DFT results

1. sodium aurate (space group Cmcm): r2SCAN meta-GGA elastic constant (C44) 16.2 GPa, elastic constant (C55) 2.1 GPa, elastic constant (C66) 8.8 GPa
2. NiZr2SiP (space group P63/mmc): r2SCAN meta-GGA elastic constant (C11) 269 GPa, elastic constant (C12) 109 GPa, elastic constant (C13) 119 GPa, elastic constant (C33) 179 GPa, elastic constant (C44) 104 GPa
3. NiPt2O6As (space group C2/c): r2SCAN+U elastic constant (C46) -12.2 GPa
4. W2Nb4Ta3 (space group C2/m): r2SCAN meta-GGA elastic constant (C44) 43.8 GPa, elastic constant (C55) 72.6 GPa, elastic constant (C66) 35.7 GPa, elastic constant (C15) 0.3 GPa, elastic constant (C25) 1.3 GPa, elastic constant (C35) -0.8 GPa
5. CrAlGd3S7 (space group P1): r2SCAN meta-GGA elastic constant (C11) 95.2 GPa, elastic constant (C12) 47.9 GPa, elastic constant (C13) 46.5 GPa, elastic constant (C22) 112 GPa, elastic constant (C23) 36.4 GPa, elastic constant (C33) 112 GPa
6. Hf2O (space group Pnnm): r2SCAN meta-GGA elastic constant (C11) 352 GPa, elastic constant (C12) 105 GPa, elastic constant (C13) 99.5 GPa, elastic constant (C22) 331 GPa, elastic constant (C23) 102 GPa, elastic constant (C33) 348 GPa
7. PtC8H12S4 (space group P-1): r2SCAN+rVV10 elastic constant (C44) 10.3 GPa, elastic constant (C55) 5.4 GPa, elastic constant (C66) 7.9 GPa, elastic constant (C14) -1.6 GPa, elastic constant (C15) 0.8 GPa, elastic constant (C16) -0.2 GPa
8. YMg5Ir (space group Cmcm): r2SCAN meta-GGA elastic constant (C11) 87.9 GPa, elastic constant (C12) 52.5 GPa, elastic constant (C13) 46.4 GPa, elastic constant (C22) 89.4 GPa, elastic constant (C23) 33.7 GPa, elastic constant (C33) 77.1 GPa
9. MgCaSb2 (space group Pnma): r2SCAN+rVV10 elastic constant (C11) 66.1 GPa, elastic constant (C12) 15.1 GPa, elastic constant (C13) 15.9 GPa, elastic constant (C22) 97.3 GPa, elastic constant (C23) 26.3 GPa, elastic constant (C33) 84.7 GPa
10. monoclinic YLiO2: r2SCAN meta-GGA elastic constant (C11) 151 GPa, elastic constant (C12) 79.0 GPa, elastic constant (C13) 86.0 GPa, elastic constant (C22) 202 GPa, elastic constant (C23) 97.1 GPa, elastic constant (C33) 192 GPa
11. SnAgYS4 (space group Imma): r2SCAN meta-GGA elastic constant (C44) 26.4 GPa, elastic constant (C55) 32.3 GPa, elastic constant (C66) 12.7 GPa
12. Sc4AsSeS2 (space group P2/m): r2SCAN meta-GGA elastic constant (C44) 77.4 GPa, elastic constant (C55) 78.1 GPa, elastic constant (C66) 59.6 GPa, elastic constant (C15) -23.1 GPa, elastic constant (C25) 24.8 GPa, elastic constant (C35) 1.2 GPa
13. C5H4NI (space group Fdd2): r2SCAN+rVV10 elastic constant (C44) 0.1 GPa, elastic constant (C55) 5.1 GPa, elastic constant (C66) 1.7 GPa
14. C8H4N8Tl2 (space group C2/c): r2SCAN+rVV10 elastic constant (C11) 23.5 GPa, elastic constant (C12) 15.2 GPa, elastic constant (C13) 28.3 GPa, elastic constant (C22) 22.8 GPa, elastic constant (C23) 20.9 GPa, elastic constant (C33) 53.4 GPa
15. AlZn2 (space group I4/mmm): r2SCAN meta-GGA elastic constant (C11) 125 GPa, elastic constant (C12) 100 GPa, elastic constant (C13) 47.9 GPa, elastic constant (C33) 158 GPa, elastic constant (C44) 9.9 GPa, elastic constant (C66) 59.1 GPa
16. Ag5Fe2F12 (space group C2/m): r2SCAN+U elastic constant (C11) 95.9 GPa, elastic constant (C12) 58.6 GPa, elastic constant (C13) 46.4 GPa, elastic constant (C22) 121 GPa, elastic constant (C23) 39.4 GPa, elastic constant (C33) 54.2 GPa
17. ZrFeCoP2 (space group I-4m2): r2SCAN meta-GGA elastic constant (C11) 337 GPa, elastic constant (C12) 78.8 GPa, elastic constant (C13) 145 GPa, elastic constant (C33) 326 GPa, elastic constant (C44) 107 GPa, elastic constant (C66) 99.3 GPa
18. Sc3ZnO (space group C2/m): r2SCAN meta-GGA elastic constant (C44) 74.8 GPa, elastic constant (C55) 53.9 GPa, elastic constant (C66) 52.3 GPa, elastic constant (C15) -16.7 GPa, elastic constant (C25) -8.5 GPa, elastic constant (C35) 13.4 GPa
19. In5S7 (space group C2/m): r2SCAN meta-GGA elastic constant (C46) -4.5 GPa
20. ScZn2AsO6 (space group C2/c): r2SCAN meta-GGA elastic constant (C46) 1.4 GPa
21. La2MnCrO6 (space group P-1): r2SCAN+U elastic constant (C44) 88.4 GPa, elastic constant (C55) 89.9 GPa, elastic constant (C66) 83.6 GPa, elastic constant (C14) 5.1 GPa, elastic constant (C15) -11.7 GPa, elastic constant (C16) -10.1 GPa
22. Zr2MnSe4 (space group C2/m): r2SCAN meta-GGA elastic constant (C46) -8.0 GPa
23. Ta2O9Te2 (space group P21/c): r2SCAN meta-GGA elastic constant (C46) 2.7 GPa
24. Ba3Se2S (space group C2/c): r2SCAN+rVV10 elastic constant (C46) 11.8 GPa